Simulation summary

a single Rh adatom on Si(100)-(2×1), with one OH and one H on each dimer, and every OH on the same side of the row (surface reaction allowed) was studied in rev-vdW-DF2 (remark: the same calculation in r2SCAN+rVV10 missed its lab check; may include a change of the surface itself; an atom lies within the surface; it reacts with the surface, and a lower structure may well be missing), where its binding energy against the free atom (positive if bound) equals 5.21 eV. Within rev-vdW-DF2, a single Cu adatom on α-cristobalite SiO2(101) with 4.9 NH2 per nm² (not reacted with the substrate) (remark: the same calculation in r2SCAN+rVV10 missed its lab check; the surface is metastable, as it has a lower form) is found to have a binding energy against the free atom (positive if bound) of 0.78 eV. Mo/β-Si₃N₄(0001) (single adatom, clean surface) (not reacted with the substrate) was studied in rev-vdW-DF2 (remark: the same calculation in r2SCAN+rVV10 missed its lab check; the surface is metastable, as it has a lower form), where its binding energy against the free atom (positive if bound) equals 5.69 eV. Within r²SCAN+rVV10, a Pd adatom on W(110) (not reacted with the substrate) (remark: this method missed its lab check) is found to have a binding energy against the free atom (positive if bound) of 5.04 eV. a single Ti adatom on bare WC(0001), ending in W (unreacted with the surface) was studied in r²SCAN+rVV10 (remark: this method missed its lab check), where its binding energy against the free atom (positive if bound) equals 4.69 eV. a single Ni adatom on a free monolayer of MoS2, with one top S in 16 missing (unreacted with the surface) was studied in HSE06+D3(BJ)//r²SCAN+rVV10 (remark: the same calculation in r2SCAN+rVV10 missed its lab check), where its binding energy against the free atom (positive if bound) equals 3.75 eV. one Ti atom adsorbed on the (111) face of TiN terminated by NH in place of every atom of the next N plane (surface reaction allowed) was studied in RPBE (remark: the same calculation in r2SCAN+rVV10 missed its lab check; it reacts with the surface, and a lower structure may well be missing; an idealized termination), where its binding energy against the free atom (positive if bound) equals 4.68 eV. a single Ru adatom on bare tetragonal W2N(001), of the β-Mo2N type (unreacted with the surface) was studied in r²SCAN+rVV10 (remark: this method missed its lab check; rests on an intact structure that is metastable against reacting with the surface; the slab's magnetism may be an artefact; the surface is metastable, as it has a lower form), where its binding energy against the free atom (positive if bound) equals 5.63 eV.